When Ba$_{2}$PdH(001) (I4$_{1}$/amd) is calculated with DFT (r2SCAN), the surface energy is 0.37 J/m². We ran r2SCAN+rVV10 on MAB phase Mo$_{2}$AlB$_{2}$(010) and found that its surface energy is 2.66 J/m². We ran DFT (r2SCAN) on Cr$_{2}$N(11-21) (P-31m) and found that its surface energy is 1.70 J/m². We ran DFT (r2SCAN) on HfZr$_{2}$(010) (Cmcm) and found that its surface energy is 1.90 J/m². We ran r2SCAN+rVV10 on ZrP$_{2}$(102) (Pnma) and found that its surface energy is 1.58 J/m². We ran DFT-PBE on B2 IrAl(110) (Pm-3m) and found that its surface energy is 1.76 J/m². We ran DFT (r2SCAN) on YThN$_{2}$(10-17) (R-3m) and found that its surface energy is 1.35 J/m². When rock-salt NbN(111) is calculated with r2SCAN+rVV10 (remark: perhaps lowered by a distortion), the surface energy is 2.44 J/m². We ran r2SCAN+rVV10 on CsPt$_{5}$GaPb$_{2}$(001) (P4/mmm) and found that its surface energy is 0.38 J/m². We ran DFT (r2SCAN) on PtGa$_{4}$(001) (P4/mmm) and found that its surface energy is 0.69 J/m². We ran r2SCAN+rVV10 on BaSrCaPt$_{3}$(010) (Cmcm) and found that its surface energy is 0.66 J/m². When CsCa(CN)$_{3}$(311) (Fm-3m) is calculated with r2SCAN+rVV10, the surface energy is 0.38 J/m².